Computed values

The reaction La-O-H* + GaMe3 → La-O-GaMe2* + CH4 (next cycle's ligand exchange; following O-H* + LaCp3 → O-La(C5H5)2* + CpH and then O-La(C5H5)2* + H2O → O-La(C5H5)(OH)* + CpH and then O-La(C5H5)(OH)* + H2O → O-La(OH)2* + CpH; the grafted La is bonded to two O and two OH of the surface) on (101) face of α-cristobalite (SiO₂) bearing 4.9 single silanols (≡Si–OH) per square nanometre (1.63 nm² cell) was studied in r2SCAN+rVV10 (remark: the starting surface has a lower form; charges from the smooth valence density), where its transition-state Bader charge of the reacting oxygen atom equals -1.30 e, its transition-state Bader charge of the reacting hydrogen atom equals 0.43 e, its transition-state Bader charge of the reacting gallium atom equals 1.43 e and its transition-state Bader charge of the reacting carbon atom equals -0.34 e. Within r2SCAN+rVV10, the reaction O-H* + InMe3 → O-InMe2* + CH4 (first ligand exchange) on β-Si₃N₄(0001) surface with 6.0 OH/nm² and 6.0 NH/nm² (1.50 nm² cell) (remark: charges from the smooth valence density) is found to have a transition-state Bader charge of the reacting oxygen atom of -1.50 e, a transition-state Bader charge of the reacting hydrogen atom of 0.53 e, a transition-state Bader charge of the reacting indium atom of 1.29 e and a transition-state Bader charge of the reacting carbon atom of -0.44 e. Within r2SCAN+rVV10, the reaction O-H* + AlMe3 → O-AlMe2* + CH4 (first ligand exchange) on hydroxylated h-La₂O₃(0001) with 10.0 OH/nm² (1.20 nm² cell) is found to have a transition-state Bader charge of the reacting O atom of -1.46 e, a transition-state Bader charge of the reacting H atom of 0.55 e, a transition-state Bader charge of the reacting Al atom of 2.46 e and a transition-state Bader charge of the reacting C atom of -0.54 e.